First-principles data

GeSi₃C₃Sn (P3m1), +2% biaxial strain in the (0001) plane, other dimensions held; LDA; density of electronic states g(E) within roughly 0.4 eV on either side of the Fermi level: 0.133 states/eV per atom